Computed values

CdMnSeTe (R3m, rhombohedral), collinear AFM, moments changing sign from one (0001) plane to the next by PBE -> total magnetic moment per atom 0.00 Bohr magnetons per atom
PrMn3C2 (P6/mmm, hexagonal), at the lattice parameters of PrRu3C2 by LDA -> total magnetic moment per atom 0.51 Bohr magnetons per atom
SrMn2F8 (I422) by PBE+U -> total magnetic moment per atom 0.00 Bohr magnetons per atom
RuNbO4 (Cmmm, orthorhombic) by PBE -> total magnetic moment per atom 0.05 Bohr magnetons per atom
Fe7Pt (Im-3m, cubic), at the lattice parameters of Fe7Co by PBE -> total magnetic moment per atom 1.99 Bohr magnetons per atom
Sr3Co2MoO9 (P63/mmc, hexagonal) by PBE+U -> total magnetic moment per atom 0.00 Bohr magnetons per atom
ScAgV2O6 (I-42m) by PBEsol -> total magnetic moment per atom 0.19 Bohr magnetons per atom
HgMnF3 (Cmcm, orthorhombic) by r2SCAN -> total magnetic moment per atom 0.87 Bohr magnetons per atom
FeVO4 (F222, orthorhombic) by PBEsol -> total magnetic moment per atom 0.00 Bohr magnetons per atom
Mn2SWO7 (P21, monoclinic) by r2SCAN -> total magnetic moment per atom 0.00 Bohr magnetons per atom
Os2FeSn (Fm-3m) by PBEsol -> total magnetic moment per atom 0.98 Bohr magnetons per atom
Pb2FeTaO6 (Pmm2, orthorhombic) by optB86b-vdW+U (remark: not the ground state) -> total magnetic moment per atom 0.50 Bohr magnetons per atom
Li2TaOsO6 (R3, rhombohedral), biaxially strained by +2.4% in the (0001) plane by PBE -> total magnetic moment per atom 0.26 Bohr magnetons per atom
Bi2RuAlO6 (R-3, rhombohedral) by r2SCAN -> total magnetic moment per atom 0.10 Bohr magnetons per atom
Co3Pd (P-3m1), -3% uniaxial strain along [0001] by PBEsol -> total magnetic moment per atom 1.33 Bohr magnetons per atom
WVS3Te (P3m1, trigonal) by PBEsol -> total magnetic moment per atom 0.09 Bohr magnetons per atom